DFT results

CeAuAl3 (space group I4mm)
functional: r2SCAN meta-GGA
unscreened plasma frequency: 3.18 eV
Fermi velocity vF (rms): 5.38 ×10⁵ m/s
figure of merit ρ0λ: 27.2 ×10⁻¹⁶ Ω m²
lowest free-carrier plasma energy: 3.16 eV
largest principal value of ωp: 3.23 eV
ρλ along the most favorable axis: 26.5 ×10⁻¹⁶ Ω m²

Ca2La (space group Cmcm)
functional: r2SCAN meta-GGA
Ca 3d partial density of states at the Fermi level per eV per Ca atom: 0.42
La 5d partial density of states at the Fermi level per eV per La atom: 0.99
La 4f partial density of states at the Fermi level per eV per La atom: 0.087

Fr3ThF7 (space group Cm)
functional: HSE06 hybrid DFT
calculated lowest direct bandgap: 7.29 eV
calculated electronic band gap Eg with SOC included: 6.91 eV
calculated direct gap Eg,dir with spin-orbit coupling included: 7.00 eV

qtz-C8H4F6N4Zn
functional: r²SCAN+rVV10
effective hole mass parallel to the ab plane: 12 mₑ

Y2SnSb (space group Cmcm)
functional: r²SCAN+rVV10
DOS at the Fermi level (SOC included): 0.35 per eV per atom

Sc2CuIn8 (space group P4/mmm)
functional: r2SCAN meta-GGA
mean atoms-in-molecules (AIM) basin volume for Sc: 13.3 Å3
mean atoms-in-molecules (AIM) basin volume for Cu: 15.7 Å3
mean atoms-in-molecules (AIM) basin volume for In: 25.3 Å3

Rb2ZnSnTe4 (space group I-42m)
functional: r²SCAN+rVV10
n(Sn 5p) per atom summed over filled states: 2.3
n(Te 5s) per atom summed over filled states: 1.8
barycentre of the filled part of the Te 5s band referenced to the valence band edge Ev: -10.28 eV
n(Te 5p) per atom summed over filled states: 4.8
barycentre of the filled part of the Te 5p band referenced to the valence band edge Ev: -1.56 eV

Mg16Al12P (space group R3m)
functional: r2SCAN meta-GGA
unscreened plasma frequency: 3.21 eV
Fermi velocity vF (rms): 4.51 ×10⁵ m/s
figure of merit ρ0λ: 24.3 ×10⁻¹⁶ Ω m²
lowest free-carrier plasma energy: 3.06 eV
largest principal value of ωp: 3.29 eV
ρλ along the most favorable axis: 23.1 ×10⁻¹⁶ Ω m²

Na2Ba2BiSb (space group P-6m2)
functional: r²SCAN+rVV10
energy separation between the two highest valence bands: 0.33 eV

Y4Bi2SbSe (space group P2/m)
functional: r²SCAN+rVV10
occupied Sb 5s band centre relative to EF: -9.91 eV
n(Sb 5p) per atom summed over filled states: 3.9
occupied Sb 5p band centre relative to EF: -3.02 eV
n(Se 4p) per atom summed over filled states: 4.7
occupied Se 4p band centre relative to EF: -4.81 eV

LaTe2O5Br (space group I4/mmm)
functional: r²SCAN+rVV10
electron effective mass mn* (density of states): 1.8 mₑ
effective density of states in the conduction band at 300 K: 6.3e+19 cm^-3
splitting between the lowest and second-lowest conduction bands: 0.20 eV
effective mass of a hole (m*h): 1.7 mₑ
hole density-of-states effective mass: 4.4 mₑ
valence-band effective DOS at 300 K: 2.3e+20 cm^-3

Ti5Co (space group Cmcm)
functional: r2SCAN meta-GGA
ΔEf: -0.04 eV per atom

BaCoRhGe2 (space group I-4m2)
functional: r2SCAN meta-GGA
mean atoms-in-molecules (AIM) charge on Ba: 1.28 e
mean atoms-in-molecules (AIM) charge on Co: -0.08 e
mean atoms-in-molecules (AIM) charge on Rh: -0.66 e
mean atoms-in-molecules (AIM) charge on Ge: -0.27 e

NbFe4In (space group F-43m)
functional: r2SCAN meta-GGA
cell volume per atom: 14.0 Å³/atom

spinel CuCr2S4
functional: r2SCAN meta-GGA
reflectivity (450 nm): 35 %
reflectivity (550 nm): 34 %
reflectivity (633 nm): 32 %
reflectivity (650 nm): 32 %

C16H14N2OS2 (space group C2)
functional: r²SCAN+rVV10
distance to the convex hull: 270 meV per atom
cohesive energy Ec: 4.97 eV per atom
density: 1.36 g/cc

Ca2InGe (space group P2_1/m)
functional: r2SCAN meta-GGA
stiffness coefficient c11: 81.2 GPa
stiffness coefficient c12: 23.2 GPa
stiffness coefficient c13: 23.9 GPa
stiffness coefficient c22: 94.3 GPa
stiffness coefficient c23: 24.2 GPa
stiffness coefficient c33: 68.8 GPa

Al2SeS2 (space group I4_1md)
functional: HSE06 hybrid DFT
calculated lowest direct bandgap: 3.93 eV
calculated electronic band gap Eg with SOC included: 3.78 eV

TaCrMnGa (space group F-43m)
functional: r2SCAN meta-GGA
solar absorptance of an opaque sample: 47 %
VLT (10 nm film): 14 %
avg. Im ε_inter for λ from 800 to 2500 nm: 25

Li6Zn3(BO3)4 (space group P-1)
functional: HSE06 hybrid DFT
calculated Eg: 5.61 eV

KSrCu2Cl6 (space group P-1)
functional: HSE06 hybrid DFT
calculated bandgap Eg for a single spin orientation: 5.65 eV

K2Sb2Se3S (space group P1)
functional: r²SCAN+SOC
hole-band spin splitting: 2 meV
VB spin-splitting coefficient α: 0.10 eV Å
conduction-electron spin splitting: 15 meV

KEu(SO4)2 (space group P-1)
functional: r2SCAN meta-GGA
electron effective mass at 16° from the a axis: 10 mₑ
effective mass of electrons at an angle of 17° to [111]: 24 mₑ
effective mass of electrons at an angle of 24° to [01−1]: 48 mₑ

TiIBr2 (space group Amm2)
functional: r²SCAN+U+rVV10
CBM effective mass: 7.00 mₑ